r2SCAN predicts that an O atom (bonded to 2 Ga and 1 Zn; to 1 In, 1 Ga and 1 Zn without the defect; 3.45 Å from the defect) at interstitial H (charge -1; as a hydroxyl; nearest metals Ga at 2.4 Å, In at 2.5 Å, In at 2.7 Å, In at 2.9 Å and In at 3.1 Å) in amorphous InGaZnO4 (remark: such values missed their lab check; a learned potential made the glass; metals trap two of the electrons, and in HSE06 such forms are almost never as stable as charge +1; includes a lasting rearrangement of the glass) has a quadrupole coupling C_Q of ¹⁷O of 4.41 MHz and a field-gradient asymmetry η of 0.31.
HSE06 on r2SCAN geometries predicts that an O atom (bonded to 3 In and 1 Ga; 2.43 Å from the defect) at interstitial H (charge -1; as H on metal; nearest metals Ga at 1.8 Å, In at 1.9 Å, In at 2.7 Å, Ga at 2.9 Å and Ga at 3.4 Å) in amorphous oxide of In and Ga in the atomic ratio 1:2 (remark: such values missed their lab check; a learned potential made the glass; usually not the lowest form at this charge) has a quadrupole coupling C_Q of ¹⁷O of 1.64 MHz.